Calculated properties

Formula, Space group, Functional, Size of the Li NMR quadrupolar coupling C_Q [MHz], Highest zero-field quadrupole resonance frequency of the Li nuclei [MHz], EFG V_zz (Th) [×10²¹ V/m²], η_Q(Th), Size of the Th NMR quadrupolar coupling C_Q [MHz], Highest zero-field quadrupole resonance frequency of the Th nuclei [MHz]
Br6LiNaTh, P-31c, r2SCAN+rVV10, 0.011, 0.005, 4.04, 0.00, 304, 91.1